Computed values

Crystal & Case & Theory & Remark & Result \\
\hline
P6₃mc phase of InN with 1.39% of its indium atoms replaced by germanium (4.5×10²⁰ cm⁻³) & periodic dopants in the neutral charge state, lattice vectors of the r2SCAN-relaxed undoped host, spin-orbit effects omitted & r²SCAN & the same calculation in HSE06 missed its lab check & optical effective mass along c (undoped host with as many electrons in rigid bands) 0.314 m_e; optical effective mass perpendicular to c (undoped host with as many electrons in rigid bands) 0.344 m_e \\
ZnO (P63mc) with Bi on 2.78% of the Zn sites (1.2×10²¹ cm⁻³) & periodic array of neutral dopants, at the undoped r2SCAN lattice, no spin-orbit coupling & HSE06 on r²SCAN geometries & this method missed its lab check & optical effective mass along c (undoped host with as many electrons in rigid bands) 0.435 m_e; optical effective mass perpendicular to c (undoped host with as many electrons in rigid bands) 0.453 m_e \\
P-4m2 GaAlAs$_2$ with 3.4×10²⁰ Cd atoms/cm³ occupying 3.12% of the Ga positions & ordered alloy, periodically repeated neutral dopants, lattice constants fixed at the undoped r2SCAN values, no SOC & LAK on r²SCAN geometries & the same calculation in HSE06 missed its lab check & optical effective mass along c (undoped host with as many holes in rigid bands) 0.482 m_e; optical effective mass perpendicular to c (undoped host with as many holes in rigid bands) 0.484 m_e \\
InAlP$_2$:S (space group P-4m2) with S substituting 6.25% of P, [S_P] = 1.4×10²¹ cm⁻³ & ordered alloy, periodically repeated neutral dopants, lattice constants fixed at the undoped r2SCAN values, no SOC & HSE06 on r²SCAN geometries & this method missed its lab check & optical effective mass along c (undoped host with as many electrons in rigid bands) 0.365 m_e; optical effective mass perpendicular to c (undoped host with as many electrons in rigid bands) 0.487 m_e \\
2H-MoS$_2$ (P63/mmc) substitutionally doped with arsenic to 5.8×10²⁰ cm⁻³ (1.56% of the sulfur sites) & bulk layered structure, periodically repeated neutral impurities, r2SCAN+rVV10 lattice of the pure host, spin-orbit coupling not included & HSE06 on r²SCAN+rVV10 geometries & this method missed its lab check & optical effective mass along c (undoped host with as many holes in rigid bands) 1.02 m_e; optical effective mass perpendicular to c (undoped host with as many holes in rigid bands) 0.711 m_e \\
P-4m2 GaAlAs$_2$ with 3.4×10²⁰ Mg atoms/cm³ occupying 3.12% of the Ga positions & ordered alloy, periodically repeated neutral dopants, lattice constants fixed at the undoped r2SCAN values, no SOC & TASK on r²SCAN geometries & the same calculation in HSE06 missed its lab check & optical effective mass along c (undoped host with as many holes in rigid bands) 0.460 m_e; optical effective mass perpendicular to c (undoped host with as many holes in rigid bands) 0.466 m_e \\
rutile GeO2 (P42/mnm) with F on 1.04% of the O sites (7.5×10²⁰ cm⁻³) & periodic array of neutral dopants, at the undoped r2SCAN lattice, no spin-orbit coupling & LAK on r²SCAN geometries & the same calculation in HSE06 missed its lab check & optical effective mass along c (undoped host with as many electrons in rigid bands) 0.360 m_e; optical effective mass perpendicular to c (undoped host with as many electrons in rigid bands) 0.449 m_e \\
2H-MoSe$_2$ (P63/mmc) substitutionally doped with antimony to 6.7×10²⁰ cm⁻³ (2.08% of the selenium sites) & bulk layered structure, periodically repeated neutral impurities, r2SCAN+rVV10 lattice of the pure host, spin-orbit coupling not included & LAK on r²SCAN+rVV10 geometries & the same calculation in HSE06 missed its lab check & optical effective mass along c (undoped host with as many holes in rigid bands) 1.26 m_e; optical effective mass perpendicular to c (undoped host with as many holes in rigid bands) 0.896 m_e \\
Ta-doped InGaZnO$_4$ (R3m, 11.1% of Ga sites substituted, 1.4×10²¹ cm⁻³) & non-SOC calculation, crystal with distinct Ga and Zn layers, ordered array of charge-neutral dopants, local symmetry C$_s$, undoped lattice constants from r2SCAN & LAK on r²SCAN geometries & the same calculation in HSE06 missed its lab check; another form is close in energy, and other methods may prefer it & optical effective mass along c (undoped host with as many electrons in rigid bands) 0.957 m_e; optical effective mass perpendicular to c (undoped host with as many electrons in rigid bands) 0.535 m_e \\
R3m InGaZnO$_4$ with Ta substituted for 4% of the Ga atoms (4.9×10²⁰ cm⁻³) & crystal with separate Ga and Zn layers, neutral dopants in a periodic supercell, undoped r2SCAN lattice parameters, without SOC & r²SCAN & the same calculation in HSE06 missed its lab check & optical effective mass along c (undoped host with as many electrons in rigid bands) 0.424 m_e; optical effective mass perpendicular to c (undoped host with as many electrons in rigid bands) 0.411 m_e \\
Sb-doped Zn$_2$SnO$_4$ (P$_{4122}$) with 6.25% of the Sn sites substituted (7.7×10²⁰ cm⁻³) & periodic dopants in the neutral charge state, lattice vectors of the r2SCAN-relaxed undoped host, spin-orbit effects omitted & TASK on r²SCAN geometries & the same calculation in HSE06 missed its lab check & optical effective mass along c (undoped host with as many electrons in rigid bands) 0.421 m_e; optical effective mass perpendicular to c (undoped host with as many electrons in rigid bands) 0.414 m_e \\
Y-doped InGaZnO$_4$ (R3m, 11.1% of Zn sites substituted, 1.4×10²¹ cm⁻³) & crystal with separate Ga and Zn layers, neutral dopants in a periodic supercell, undoped r2SCAN lattice parameters, without SOC & r²SCAN & the same calculation in HSE06 missed its lab check & optical effective mass along c (undoped host with as many electrons in rigid bands) 0.519 m_e; optical effective mass perpendicular to c (undoped host with as many electrons in rigid bands) 0.444 m_e \\
substitutionally Al-doped w-CdS (P6_3mc), Al on 6.25% of the Cd sites, 1.2×10²¹ cm⁻³ & periodic dopant array, charge state q = 0, cell fixed to the undoped r2SCAN+rVV10 lattice, no SOC & HSE06 on r²SCAN geometries & this method missed its lab check & optical effective mass along c (undoped host with as many electrons in rigid bands) 0.460 m_e; optical effective mass perpendicular to c (undoped host with as many electrons in rigid bands) 0.493 m_e \\